Calculated properties

[HSE06 on r2SCAN geometries] InGaZnO4 (amorphous, quench rate = 3 K/ps), In atom (neighbours O at 2.06, 2.11, 2.13, 2.20, 2.26 and 2.39 Å; nearest metal In at 3.07 Å; 5.12 Å from the defect) at an O vacancy (charge +1; the missing O was bonded to 1 In, 1 Ga and 2 Zn; nearest metals Ga at 1.8 Å, Zn at 2.1 Å, Zn at 2.5 Å, In at 2.6 Å and Ga at 3.5 Å) (remark: a learned potential made the glass; it may ionize in a larger cell; this form is never the stable one in HSE06): local s spin magnetization inside the PAW sphere = 0.003 electrons, p-orbital spin population in the atom's PAW sphere = 0.002 electrons, d-orbital spin population in the atom's PAW sphere = 0.000 electrons